crystal & symmetry & case & functional & remark & electronic DOS in a window of about ±0.2 eV centered on the Fermi energy [states/eV per atom] \\
\hline
NbPBr & P$\bar{6}$m2, No. 187 & (0001)-plane biaxial strain: +1.5%, cell clamped out of plane & rev-vdW-DF2 & doubtful & 0.435 \\